Calculated properties

| Formula | Symmetry | Case | Method | Remark | Equilibrium activation energy for diffusion by the W vacancy mechanism, relative to its most stable site (W-rich limit) [eV] | Equilibrium activation energy for diffusion by the W vacancy mechanism, relative to its most stable site (C-rich limit) [eV] |
|---|---|---|---|---|---|---|
| WC | P-6m2, #187 | Ir impurity, rich limits set by the pure elements or spontaneous vacancies, ignoring other compounds | optB86b-vdW on r2SCAN geometries | the same calculation in r2SCAN missed its lab check | 10.08 | 9.59 |